DFT results

At the r2SCAN meta-GGA level, Pt2HfGe2 in I4/mmm shows an E_form of -0.4 eV per atom.
At the r2SCAN meta-GGA level, As2Sb6Sc3Y5 in R-3m shows an E_form of -1.3 eV per atom.
At the HSE06 hybrid DFT level, InSc2Se in P63/mmc shows an E_form of -1.1 eV per atom.
According to r2SCAN meta-GGA, Al2Li3PdZr2 in P3m1 has an E_form of -0.2 eV per atom.
According to MACE-MPA-0 (machine-learned potential), CdPbSe3Sn2Te in C2 has an E_form of -0.4 eV per atom.
At the optB88-vdW level, W2TiTe6 in P-6m2 (remark: doubtful: it includes the strain energy of another functional's geometry) shows an E_form of -0.2 eV per atom.
At the TM level, AuNi9Sn2 in P4/mmm (remark: doubtful: it includes the strain energy of another functional's geometry) shows an E_form of -0.1 eV per atom.
At the DFT (PBEsol) level, AgBa2Pd3Zn4 in C222 shows an E_form of -0.4 eV per atom.
At the r2SCAN meta-GGA level, Hf2RuV in P4/mmm (remark: not the ground state) shows an E_form of -0.4 eV per atom.
At the HSE06 hybrid DFT level, MgTiF6 in P-31c shows an E_form of -3.6 eV per atom.
According to AM05, Ni5Sn in R32 (spin-polarized, FM) (remark: doubtful: it includes the strain energy of another functional's geometry) has an E_form of -0.1 eV per atom.
As measured, AgC2KN2 (P-31c) has a formation enthalpy of -16.3 kJ/mol (298.15 K). According to DFT (PBEsol), AgC2KN2 in R-3m has an E_form of 0.1 eV per atom.